First-principles data

formula	symmetry	method	remark	formation energy [eV per atom]
InAlPBi	Pmm2	revPBE+D3(BJ)	-	0.03
SnSSe	C2/m	DFT (r2SCAN)	doubtful: it includes the strain energy of another functional's geometry	-0.45
TiHfSi₂	P2₁/m	DFT (PBE)	-	-0.77
Re₂AuLiO₈	I-4	DFT (PBEsol)	-	-1.40
MoTaC₂	R-3m	DFT (PBE)	doubtful: it includes the strain energy of another functional's geometry	-0.26
GePtS₂Se₂	P3m1	optB88-vdW	doubtful: it includes the strain energy of another functional's geometry	-0.30
SnGeS2	R-3m	PBE+SOC	doubtful: it includes the strain energy of another functional's geometry	-0.30
MoCoP	Pnma	DFT (PBE)	-	-0.63
MoRe₃O₁₂	P4/mmm	DFT (PBE)	-	-1.76
Si₃CSn₂	P3m1	DFT (PBE)	-	0.68
MgCuO2	R-3m	DFT (PBEsol)	-	-1.57
GeC₂O₆	C222	DFT (PBE)	-	-0.87
MgZn2CdO4	Pm	DFT (PBE)	-	-1.63
YMnO3	R3	revPBE	not the ground state; doubtful: it includes the strain energy of another functional's geometry	-2.56
Cd3Ga2O5Cl2	I4/mmm	r²SCAN+D3(BJ)	doubtful: it includes the strain energy of another functional's geometry	-1.47
Sn₂Pb₄P₂O₁₃	Imm2	DFT (PBE)	-	-1.51
Al₃Cu₂	R-3m	DFT (PBE)	doubtful: it includes the strain energy of another functional's geometry	-0.10
Al₆NbTi	C2/m	MS2	doubtful: it includes the strain energy of another functional's geometry	-0.41
Nb₂VCN₂	P-3m1	DFT (PBE)	-	-0.85
B₂NAs	P-4m2	DFT (r2SCAN)	-	0.02
Sr₂Na₂CS	P-6	DFT (PBEsol)	-	-0.24
GaIn₅SbAs₅	P3m1	DFT (PBEsol)	-	-0.19
HfPtSi2	Pmn21	PET-MAD-S 1.6 (machine-learned potential)	-	-0.64
SnGeSi₂O₈	Pm	SevenNet-l3i5+D3(BJ) (machine-learned potential)	-	-2.14
Pt₃Sn₂Se₁₀	P-3m1	PBE+D3(BJ)	-	-0.37
AlInAsSb	R3m	DFT (PBE)	-	-0.18
TaBaAsO₂	P4/mmm	DFT-LDA	doubtful: it includes the strain energy of another functional's geometry	-2.05
PtHfS₄	P2/m	DFT (r2SCAN)	doubtful: it includes the strain energy of another functional's geometry	-1.05
CsRbH2	R-3m	PBE+D3	-	-0.18
Hg₄PbSeTe₄	R3m	DFT (r2SCAN)	-	-0.20
Fe2CoMn	P4/mmm	revTPSS	doubtful: it includes the strain energy of another functional's geometry	0.03
TiCoRuSi₆	I4mm	DFT (PBEsol)	-	-0.41